Computed values

GGA-PBE predicts that TaW2Ni (space group P4/nmm) has a calculated density of 16.47 g/cc, a formation energy ΔE<sub>cp</sub> relative to the most competing phases of 20 meV atom⁻¹, an atomisation energy per atom of 7.58 eV per atom and a D(E<sub>F</sub>) of 0.36 per eV per atom.
GGA-PBE gives cubic Ca<sub>2</sub>Ge a calculated density of 2.71 g/cc, a formation energy ΔE<sub>cp</sub> relative to the most competing phases of 17 meV atom⁻¹ and an atomisation energy per atom of 3.12 eV per atom.
r2SCAN+U gives orthorhombic Cd<sub>2</sub>NiO<sub>2</sub>(BO<sub>3</sub>) (space group No. 55) a calculated density of 6.25 g/cc and a formation energy ΔE<sub>cp</sub> relative to the most competing phases of 61 meV atom⁻¹.
r2SCAN+rVV10 gives orthorhombic strontium cadmium hafnium oxide (SrCdHf<sub>2</sub>O<sub>6</sub>) (space group No. 44) a calculated density of 8.33 g/cc, a formation energy ΔE<sub>cp</sub> relative to the most competing phases of 38 meV atom⁻¹ and an atomisation energy per atom of 6.62 eV per atom.
Experimentally, NaOH (Cmcm) has a density of 2.03 g/cm³. r2SCAN+D3 gives NaOH (space group Ama2) a calculated density of 2.41 g/cc and a formation energy ΔE<sub>cp</sub> relative to the most competing phases of 21 meV atom⁻¹.
GGA-PBE gives monoclinic bismuth manganese sulfide (Bi<sub>4</sub>MnS<sub>7</sub>) (space group No. 12) a calculated density of 6.15 g/cc, a formation energy ΔE<sub>cp</sub> relative to the most competing phases of 13 meV atom⁻¹ and an atomisation energy per atom of 3.34 eV per atom.
When ErOF (phase not stated) is measured, the density is 8.65 g/cm³. r²SCAN gives rhombohedral ErOF a calculated density of 8.88 g/cc and a formation energy ΔE<sub>cp</sub> relative to the most competing phases of -22 meV atom⁻¹.
r2SCAN+rVV10 gives rhombohedral La<sub>2</sub>SbAs (space group No. 166) a calculated density of 6.15 g/cc, a formation energy ΔE<sub>cp</sub> relative to the most competing phases of 16 meV atom⁻¹, an atomisation energy per atom of 5.24 eV per atom and a D(E<sub>F</sub>) of 0.06 per eV per atom.